First-principles data

According to DFT-r2SCAN, Ba2SrCaTe4 (space group P2/m) has a lattice constant a of 8.330 Å, a lattice constant b of 4.809 Å and a lattice constant c of 8.345 Å.
According to DFT-r2SCAN, the cementite-type Cr3C(010) surface (film 16.5 angstroms in thickness) has a surface energy of 3.62 J/m2.
At the HISS+SOC level, a sheet of In2PbF4 (space group I4/mmm) (2 layers) shows an electron affinity of 3.38 eV.
According to DFT-HSE06, a neutral F-site vacancy (V_F) (site 2 of 3) in Y2CsF7 (space group Cmmm, no. 65) (supercell size: 40 atoms, reference: pure elements) has a formation energy of 6.82 eV.